Simulation summary

Task: estimate the HSE06 result for rhombohedral AlGa₅P₂As₄ (No. 146) (+3.6% uniaxial strain along [1-100]).
Answer: mean transverse normal strain -0.789 %